Computed values

Calculations on the reaction O-[C5H13O2Si]* + HfCp2Me2 → O-Hf(C5H5)2Me* + [C5H13O2Si]Me* (HfCp2Me2 = bis(cyclopentadienyl)dimethylhafnium) at a full inhibitor layer of trimethoxy(propyl)silane (bound by Si(nPr)(OMe)3 + H* → SiC5H13O2* + CH4O; 2.5 per nm²), less one molecule per cell, on a-HfO₂ (6.7 OH/nm²) (1.19 nm² cell) with r2SCAN+rVV10 (remark: an unconfirmed saddle; one patch of a glass that a learned potential made) yield a Si–C distance between the reacting atoms in the transition state of 2.33 Å, a Hf–O distance between the reacting atoms in the transition state of 3.22 Å, a Si–O distance between the reacting atoms in the transition state of 1.68 Å and a Hf–C distance between the reacting atoms in the transition state of 2.52 Å. With scalar-relativistic ωB97M-V, we obtain for an isolated pair of neutral Tc and Rh atoms (lowest electronic state found, relative to the separate atoms) (remark: not checked against measurements) an interaction energy ΔE_int at 0.3 Å of 11338.0 eV, an interaction energy ΔE_int at 0.35 Å of 7792.2 eV, an interaction energy ΔE_int at 0.4 Å of 5389.7 eV, an interaction energy ΔE_int at 0.45 Å of 3806.3 eV, an interaction energy ΔE_int at 0.5 Å of 2780.5 eV and an interaction energy ΔE_int at 0.6 Å of 1584.6 eV. Calculations on gaseous MoOCl4 (10 Pa in 100 Pa of N2) with unimolecular rate theory on PBE0-D3(BJ) (remark: the same calculation in ωB97M-V missed its lab check on main-group rates) yield a log10 of an upper bound on the total one-step unimolecular decomposition rate in s⁻¹ at 100 °C of -10.8, a log10 of an upper bound on the total one-step unimolecular decomposition rate in s⁻¹ at 200 °C of -5.6, a log10 of an upper bound on the total one-step unimolecular decomposition rate in s⁻¹ at 300 °C of -2.3, a log10 of an upper bound on the total one-step unimolecular decomposition rate in s⁻¹ at 400 °C of -0.1 and a lower bound on the temperature at which the total one-step unimolecular decomposition rate reaches 0.01 s⁻¹ of 310 °C. Calculations on a surface O atom (bonded to Si, and to Hf of the adsorbate; accepting an H bond from N; 0.1 Å above the adsorbate-free surface's top heavy atom) beside reacted Hf(NMe2)4 (turned into C8H25HfN4 (with H from the slab, on O)) on β-Si₃N₄ (0001) facet functionalized with OH at 6.0/nm² and NH at 6.0/nm² (coverage 0.67 per nm²) with r2SCAN on r2SCAN+rVV10 geometries (remark: the surface is metastable, as it has a lower form; other products may be lower) yield a ground-state q_Bader(O) of -1.55 e and a final-state Bader charge of O, including the core-hole charge of -0.89 e.